{"formula": "α-quartz SiO2", "sg": "P3221", "case": "Hf on Si's site next to interstitial H, charge +1", "xc": "DFT (r2SCAN)", "Bader charge of one O atom 3.1 Å from the defect center [e]": -1.61, "⟨q_Bader⟩ over 3 O atoms at 3.4 Å from the defect centre [e]": -1.62, "Bader charge of one Si atom 3.6 Å from the defect center [e]": 3.22, "Bader charge of one O atom 3.6 Å from the defect center [e]": -1.62, "⟨q_Bader⟩ over 2 Si atoms at 3.9 Å from the defect centre [e]": 3.23, "Bader charge of one Si atom 4.1 Å from the defect center [e]": 3.22}
{"formula": "bare amorphous InGaZnO4", "case": "O atom (bonded to C) of intact adsorbed CO, coverage 0.86 per nm²", "xc": "r²SCAN on r²SCAN+rVV10 geometries", "remark": "one small patch, and a learned potential made the glass; a bond of the surface opens", "Q_Bader of O (ground state) [e]": -1.15, "Bader charge of O with the core hole (hole charge included) [e]": -0.67, "extra electrons in the adsorbate's Bader volumes with the core hole relative to the ground state (overestimate of charge transfer)": 0.52}
{"formula": "bare RuAl(110)", "case": "O atom (bonded to C; one of 2 alike) of intact adsorbed Cr(CO)6, coverage 1.00 per nm²", "xc": "r²SCAN on r²SCAN+rVV10 geometries", "remark": "at best metastable, as a reacted form is lower; a charge-transfer final state, so the main line may lie higher", "Bader charge of O with the core hole (hole charge included) [e]": -0.71, "extra electrons in the adsorbate's Bader volumes with the core hole relative to the ground state (overestimate of charge transfer)": 0.88}
{"formula": "HfZrO4", "sg": "Pc", "case": "F on O's site next to a vacancy of Hf, polar orthorhombic phase, Hf and Zr in alternate (001) planes, charge -3, on the O site with 2 Hf at 2.04 to 2.13 Å and 1 Zr at 2.17 Å", "xc": "DFT (r2SCAN)", "Bader charge of one O atom 2.3 Å from the defect center [e]": -1.24, "Bader charge of one O atom 2.6 Å from the defect center [e]": -1.26, "⟨q_Bader⟩ over 2 O atoms at 2.8 Å from the defect centre [e]": -1.25, "Bader charge of one Zr atom 2.9 Å from the defect center [e]": 2.67, "Bader charge of one O atom 2.9 Å from the defect center [e]": -1.32, "Bader charge of one Hf atom 2.9 Å from the defect center [e]": 2.66}